DFT results

DFT-LDA predicts that Zn/Hf co-substituted wurtzite AlN with cation-site fractions of 8.33% Zn and 8.33% Hf (stress-free, one quasi-random Al40Zn4Hf4N48 cell, single domain) (remark: not checked against measurements) has an e<sub>33</sub> of 1.93 C/m², an e<sub>31</sub> of -0.73 C/m², an e<sub>15</sub> of -0.35 C/m² and an e<sub>31</sub>,eff of a substrate-clamped thin film of -1.49 C/m². transition-state theory on ωB97M-V//r2SCAN+rVV10 gives the reaction O-H* + HfCp(OMe)3 → O-Hf(C5H5)(OMe)2* + MeOH (HfCp(OMe)3 = (cyclopentadienyl)trimethoxohafnium) on OH- and NH-terminated β-Si<sub>3</sub>N<sub>4</sub>(0001) (6.0 OH/nm², 6.0 NH/nm²) (1.50 nm² cell, gas at 10 Pa) (remark: r2SCAN+rVV10 missed its lab check on sticking probabilities; the slab has a lower form) a log10 of the net rate per site in s⁻¹ at 150 °C, ignoring competing reactions of 4.1, a log10 of the net rate per site in s⁻¹ at 250 °C, ignoring competing reactions of 4.0, a log10 of the net rate per site in s⁻¹ at 350 °C, ignoring competing reactions of 3.1 and a log10 of the net rate per site in s⁻¹ at 450 °C, ignoring competing reactions of 2.1. r2SCAN+rVV10 gives a substrate-free HfO<sub>2</sub> film 8 cation layers thick, cut parallel to the (100) plane of the antipolar Pbca crystal (indexed on a 10.0 × 5.2 × 5.0 Å cell, bare) (remark: not checked against measurements) an average Bader charge on the cations of cation plane 1, counting inwards from the surface (mean of the two sides) of 2.57 e, an average Bader charge on the cations of cation plane 2, counting inwards from the surface (mean of the two sides) of 2.65 e, an average Bader charge on the cations of cation plane 3, counting inwards from the surface (mean of the two sides) of 2.66 e and an average Bader charge on the cations of cation plane 4, counting inwards from the surface (mean of the two sides) of 2.66 e. LAK + Boltzmann transport with a constant mean free path predicts that InTaSe<sub>2</sub> [P-6m2] (r2SCAN structure) (remark: the same calculation in r2SCAN missed its lab check; the lattice has imaginary phonons at 295 K in one or more functionals; a component's sign depends on the scattering that is assumed) has an ordinary low-field Hall coefficient R<sub>H</sub> for B ∥ a at 295 K (negative for electrons) of 6.83 ×10⁻¹⁰ m³/C, an ordinary weak-field Hall coefficient at 295 K with the field along the c axis (negative for electron-like carriers) of 2.46 ×10⁻¹⁰ m³/C and an ordinary Hall coefficient R<sub>0</sub> in the weak-field limit at 295 K, averaged over directions (negative for electron-like carriers) of 5.38 ×10⁻¹⁰ m³/C. r2SCAN+rVV10 predicts that NH<sub>3</sub> on amorphous SiO<sub>2</sub> bearing 2.1 nm⁻² –OSi(CH3)3 and 2.1 nm⁻² OH (coverage 0.69 per nm², intact) (remark: distant slab atoms move, so it may depend on the cell's size; one small patch, and a learned potential made the glass; the surface is metastable, as it has a lower form) has a minimum H-bond length, surface O-H···N (H···acceptor distance) of 1.66 angstrom and a largest Δr(N–H) upon adsorption of 0.004 angstrom. r2SCAN meta-GGA gives polar orthorhombic (Pca21) ZrO<sub>2</sub> with Be on 6.25% of the cation sites and compensating vacancies on 3.12% of the O sites (stress-free, one quasi-random Zr30Be2O62 cell) an average clamped static dielectric constant of 23.9, an ε<sub>11</sub>^S (static, a = long axis) of 20.7, an ε<sub>22</sub>^S (static) of 25.2 and a low-frequency dielectric constant along [001], the polar axis, at constant strain of 25.6. scalar-relativistic MP2 gives an isolated neutral P–Sr atom pair (lowest electronic state found, relative to the separate atoms) (remark: not checked against measurements) an interaction energy at a separation of 0.5 Å of 1149.2 eV, an interaction energy at a separation of 0.6 Å of 648.1 eV, an interaction energy at a separation of 0.7 Å of 399.6 eV, an interaction energy at a separation of 0.8 Å of 264.2 eV, an interaction energy at a separation of 0.9 Å of 179.4 eV and an interaction energy at a separation of 1 Å of 121.2 eV. HSE06 hybrid DFT predicts that Cu<sub>Si</sub> in 4H-SiC [P6<sub>3</sub>mc] (4H polytype, charge -1, spin 1, on the hexagonal site of Si, about C3v symmetry, nucleus: Cu with 4 C at 2.00 to 2.03 Å, part of the defect and with the most spin) (remark: not fully relaxed) has a ∫(ρ↑ − ρ↓) dV over the atom's Voronoi cell of 0.594 electrons, a s-projected spin magnetization within the atom's PAW sphere of -0.006 electrons, a N<sub>p</sub>↑ − N<sub>p</sub>↓ in the atom's PAW sphere of 0.060 electrons and a d contribution to the site's PAW-sphere spin magnetisation of 0.461 electrons. r2SCAN meta-GGA gives an O atom (bonded to 2 In and 1 Ga; 3.15 Å from the defect) at interstitial H (charge -1; as H on metal; nearest metals In at 1.9 Å, In at 1.9 Å, In at 2.8 Å, In at 3.0 Å and In at 3.3 Å) in amorphous ternary oxide containing indium and gallium in a mole ratio of 2 to 1 (remark: not checked against measurements; a learned potential made the glass; usually not the lowest form at this charge; includes a lasting rearrangement of the glass; without the cell's charged background, about 0.2 eV higher per unit of positive charge; with the core hole its sign may differ) an initial-state ΔBE(O 1s) vs. the O mean in the defect-free film of -0.02 eV and an initial-state O 1s core-level shift (CLS) from the same atom's binding energy in the pristine structure of -0.02 eV. transition-state theory on r2SCAN+rVV10 predicts that the reaction Mo(C6H6)2 → Mo(C6H6)* + C6H6 at a full inhibitor layer of aniline (bound by aniline + OH* → C6H6N* + H2O; 4.5 per nm²), less one molecule per cell, on a-Al<sub>2</sub>O<sub>3</sub> slab with 7.2 surface OH per nm² (1.11 nm² cell, gas at 10 Pa) (remark: not checked against measurements; from a constrained structure, not a true saddle; one patch of a glass that a learned potential made; the constraint may raise the top; the slab has a lower form; with estimated vibrations) has a log10 A (s⁻¹), reaction from the adsorbed state, 250 °C of 13.5 and a log10 of the surface reaction rate constant relative to the adsorbed state, k in s⁻¹, T = 250 °C of -34.1. r2SCAN with HSE06 band edges gives In on Al's site in Al7BN8 [Cm] (an ordered alloy, on the 4b site with 4 N neighbours at a mean 1.90 Å) (remark: a charge may not be stable; the carriers may be the host's own; the host's gap may be too narrow) a (−2/−1) double acceptor level above the valence band of 4.92 eV and a (−2/−1) double acceptor level below the conduction band of 0.16 eV. LAK on r2SCAN geometries gives an O atom (bonded to 2 In and 2 Zn; 3.68 Å from the defect) at interstitial H (charge -1; as H on metal; nearest metals Ga at 1.8 Å, In at 1.8 Å, Zn at 2.5 Å, In at 2.8 Å and Ga at 2.8 Å) in amorphous InGaZnO_x (In/Ga/Zn molar ratio 4/2/3) (remark: such values missed their lab check; a learned potential made the glass; usually not the lowest form at this charge) a C_Q (e²qQ/h) of ¹⁷O of 2.10 MHz. ωB97M-V//ωB97X-D3(BJ) gives the reaction SiCl<sub>2</sub>BrI(g) + e⁻ → SiCl<sub>2</sub>I(g) + Br⁻(g) (remark: not checked against measurements) a thermochemical threshold E<sub>th</sub>(0 K) of 0.55 eV. ωB97M-V//PBE0-D3(BJ) gives the gas-phase reaction NH2F → NHF + H (remark: not checked against measurements) a BDE_298 of 377.4 kJ/mol, a ΔG<sub>rxn</sub> at 298 K and 1 bar of 343 kJ/mol, a ΔG<sub>rxn</sub> at 500 K and 1 bar of 319 kJ/mol and a ΔG<sub>rxn</sub> at 700 K and 1 bar of 293 kJ/mol. DFT (PBEsol) predicts that polar orthorhombic (Pca21) HfO<sub>2</sub> with Sr on 6.25% of the cation sites and compensating vacancies on 3.12% of the O sites (stress-free, one quasi-random Hf30Sr2O62 cell, uniform polarization reversal with oxygen crossing the cation planes, through Pbcm) (remark: not checked against measurements) has an activation barrier for ferroelectric switching of 143.0 meV per formula unit, a reaction energy of polarization switching, E<sub>final</sub> − E<sub>initial</sub>, without dopant rearrangement of 0.0 meV per formula unit and a spontaneous polarisation along c, taken as half the switched charge of 63.3 μC cm⁻². DFT-LDA predicts that Pca21-phase ZrO<sub>2</sub> doped with 3.12% Gd and 3.12% Ga (cation-site basis) and containing 1.56% compensating O vacancies (O-site basis) (stress-free, one quasi-random Zr30GdGaO63 cell, single domain, axis 1 the long one and 3 along the polarization as counted from fluorite) (remark: not checked against measurements) has a piezoelectric charge coefficient (d33) of -3.1 pm/V, a piezoelectric charge coefficient (d31) of 3.2 pm/V, a piezoelectric charge coefficient (d32) of -4.1 pm/V, a piezoelectric charge coefficient (d15) of 1.4 pm/V, a piezoelectric charge coefficient (d24) of 14.7 pm/V and a d33,f (clamped film, along c) of -3.52 pm/V.